Compound  Symmetry  expt.  Method  Computed band gap [eV]
BaSnS₂  P2₁/c, No. 14  band gap 2.4 eV (monoclinic)  HSE06 hybrid DFT  2.33
Cs₂BaO₂  R3̄m, No. 166  -  HSE06 hybrid DFT  2.35
geikielite (MgTiO3)  R-3  band gap 3.7 eV (geikielite)  HSE06 hybrid DFT  5.37
W4O3TeF16  P1  -  r2SCAN meta-GGA  2.22
NaAg₂CuHf₂O₆  C2/m, No. 12  -  HSE06 hybrid DFT  2.57
RbLi3(O2)2  C2/m  -  HSE06 hybrid DFT  3.89
BiSi₃Te₆  C2/m, No. 12  -  HSE06 hybrid DFT  1.39
USc6C6  R-3  -  HSE06 hybrid DFT  1.30